At the r²SCAN, against HSE06's band edges level, interstitial H in Sr2Sc2O5 in C2/m shows a donor depth below Ec of 1.83 eV, an ionization energy of the deepest defect level, measured from the nearer band edge of 1.83 eV, an acceptor transition level relative to the valence band maximum of 3.43 eV and a formation energy of H_i⁺ at the VBM relative to H2 gas of -2.01 eV.
At the r²SCAN+rVV10, against HSE06's band edges level, the H interstitial in HgBeGe2As4 in #82 shows a donor depth below Ec of 0.24 eV, an acceptor transition level relative to the valence band maximum of 0.65 eV, an ionization energy of the deepest defect level, measured from the nearer band edge of 0.24 eV and a formation energy of H_i⁺ at the VBM of 1.25 eV.
According to r²SCAN, against HSE06's band edges, interstitial Ru in Ac2MgGeO6 in R32 has a donor depth below Ec of 1.70 eV and an ionization energy of the deepest defect level, measured from the nearer band edge of 1.70 eV.
According to r²SCAN, against HSE06's band edges, substitutional C on the N site in Al2GaScN4 in #36 has a donor depth below Ec of 3.81 eV, an acceptor transition level relative to the valence band maximum of 1.67 eV, an ionization energy of the deepest defect level, measured from the nearer band edge of 1.67 eV, an acceptor-related photoluminescence band maximum ħω_max of 2.35 eV and a classical barrier for nonradiative carrier capture of 2.07 eV.
At the r²SCAN+rVV10, against HSE06's band edges level, the H interstitial in NbCu2AgTe4 in #111 shows a donor depth below Ec of 0.93 eV, an acceptor transition level relative to the valence band maximum of 0.73 eV, an ionization energy of the deepest defect level, measured from the nearer band edge of 0.71 eV and a formation energy of H_i⁺ at the VBM of 1.41 eV.
At the r²SCAN, against HSE06's band edges level, interstitial Na in Mg2SiO4 in Fd-3m shows a donor depth below Ec of 1.23 eV and an ionization energy of the deepest defect level, measured from the nearer band edge of 1.23 eV.
At the a hydrogen-like model (on r²SCAN's band mass) level, the Cu interstitial in AlSi4C4N in #156 (remark: a hydrogen-like estimate) shows a donor depth below Ec of 0.05 eV and an ionization energy of the deepest defect level, measured from the nearer band edge of 0.05 eV.
At the r²SCAN, against HSE06's band edges level, the H interstitial in Sn3Ca2SrTe6 in #164 shows a donor depth below Ec of 1.20 eV, an acceptor transition level relative to the valence band maximum of 0.36 eV, an ionization energy of the deepest defect level, measured from the nearer band edge of 0.36 eV and a formation energy of H_i⁺ at the VBM of 1.46 eV.
At the a hydrogen-like model (on r²SCAN's band mass) level, the Au interstitial in BeZnO2 in #122 (remark: a hydrogen-like estimate) shows a donor depth below Ec of 0.07 eV.
At the r²SCAN, against HSE06's band edges level, the H interstitial in Sr3TeO6 in #14 shows a donor depth below Ec of 1.26 eV, an acceptor transition level relative to the valence band maximum of 3.88 eV, an ionization energy of the deepest defect level, measured from the nearer band edge of 1.26 eV and a formation energy of H_i⁺ at the VBM relative to H2 gas of -1.74 eV.
At the r²SCAN+rVV10, against HSE06's band edges level, the H interstitial in WAg2Te4 in #121 shows a donor depth below Ec of 0.73 eV, an acceptor transition level relative to the valence band maximum of 0.43 eV, an ionization energy of the deepest defect level, measured from the nearer band edge of 0.43 eV and a formation energy of H_i⁺ at the VBM of 1.43 eV.
At the r²SCAN+rVV10, against HSE06's band edges level, the H interstitial in HfOS in #129 shows a donor depth below Ec of 0.18 eV, an acceptor transition level relative to the valence band maximum of 1.78 eV, an ionization energy of the deepest defect level, measured from the nearer band edge of 0.18 eV and a formation energy of H_i⁺ at the VBM of 1.12 eV.
At the r²SCAN, against HSE06's band edges level, the H interstitial in BeCdSe2 in #33 shows a donor depth below Ec of 1.17 eV, an ionization energy of the deepest defect level, measured from the nearer band edge of 1.17 eV, an acceptor transition level relative to the valence band maximum of 1.65 eV and a formation energy of H_i⁺ at the VBM of 0.68 eV.
At the r²SCAN, against HSE06's band edges level, substitutional N on the O site in ZrHfO2Se2 in #4 shows a donor depth below Ec of 2.56 eV, an acceptor transition level relative to the valence band maximum of 0.47 eV, an ionization energy of the deepest defect level, measured from the nearer band edge of 0.47 eV, an acceptor-related photoluminescence band maximum ħω_max of 2.11 eV and a classical barrier for nonradiative carrier capture of 2.33 eV.
According to r²SCAN+rVV10, against HSE06's band edges, S on Cl's site in AlPaCl8 in I-4 has a donor depth below Ec of 2.21 eV, an acceptor transition level relative to the valence band maximum of 2.37 eV, an ionization energy of the deepest defect level, measured from the nearer band edge of 1.75 eV and a classical barrier for nonradiative carrier capture of 0.70 eV.
At the r²SCAN+rVV10, against HSE06's band edges level, interstitial Cu in SrTa2Sb2O9 in R32 (remark: relaxed again into space group R-3m, with a volume 16% smaller than its try's) shows a donor depth below Ec of 0.96 eV, an acceptor transition level relative to the valence band maximum of 3.52 eV and an ionization energy of the deepest defect level, measured from the nearer band edge of 1.97 eV.
According to r²SCAN, against HSE06's band edges, the H interstitial in Na3SbO in #1 has a donor depth below Ec of 1.07 eV, an acceptor transition level relative to the valence band maximum of 0.66 eV, an ionization energy of the deepest defect level, measured from the nearer band edge of 0.66 eV and a formation energy of H_i⁺ at the VBM of 0.53 eV.
At the r²SCAN+rVV10, against HSE06's band edges level, substitutional Ni on the Cu site in chalcopyrite AlCuTe2 shows a donor depth below Ec of 1.82 eV, an acceptor transition level relative to the valence band maximum of 1.26 eV, an ionization energy of the deepest defect level, measured from the nearer band edge of 1.00 eV, an acceptor-related photoluminescence band maximum ħω_max of 1.09 eV and a classical barrier for nonradiative carrier capture of 1.67 eV.
According to r²SCAN, against HSE06's band edges, the H interstitial in Nb2CaO6 in #60 has a donor depth below Ec of 1.12 eV, an acceptor transition level relative to the valence band maximum of 4.57 eV, an ionization energy of the deepest defect level, measured from the nearer band edge of 1.12 eV and a formation energy of H_i⁺ at the VBM relative to H2 gas of -2.45 eV.
According to r²SCAN, against HSE06's band edges, the H interstitial in Sc2Ca2O5 in #63 has a donor depth below Ec of 0.75 eV, an acceptor transition level relative to the valence band maximum of 4.16 eV, an ionization energy of the deepest defect level, measured from the nearer band edge of 0.75 eV and a formation energy of H_i⁺ at the VBM relative to H2 gas of -2.23 eV.
At the r²SCAN+rVV10, against HSE06's band edges level, the H interstitial in GaInTe2 in #58 (remark: relaxed again to a b axis 7% shorter than its try's) shows a donor depth below Ec of 0.72 eV, an acceptor transition level relative to the valence band maximum of 0.14 eV, an ionization energy of the deepest defect level, measured from the nearer band edge of 0.14 eV and a formation energy of H_i⁺ at the VBM of 1.70 eV.
At the r²SCAN, against HSE06's band edges level, interstitial H in NaGa3O5 in C2/m shows a donor depth below Ec of 0.71 eV, an acceptor transition level relative to the valence band maximum of 3.48 eV, an ionization energy of the deepest defect level, measured from the nearer band edge of 0.71 eV and a formation energy of H_i⁺ at the VBM relative to H2 gas of -1.32 eV.
At the r²SCAN+rVV10, against HSE06's band edges level, the H interstitial in Re3Mo3InTe6Se2 in #146 shows a donor depth below Ec of 0.38 eV, an acceptor transition level relative to the valence band maximum of 0.76 eV, an ionization energy of the deepest defect level, measured from the nearer band edge of 0.38 eV and a formation energy of H_i⁺ at the VBM of 1.06 eV.
At the r²SCAN, against HSE06's band edges level, interstitial H in B3AsP2 in P3m1 shows a donor depth below Ec of 1.10 eV, an acceptor transition level relative to the valence band maximum of 0.44 eV, an ionization energy of the deepest defect level, measured from the nearer band edge of 0.44 eV and a formation energy of H_i⁺ at the VBM of 2.89 eV.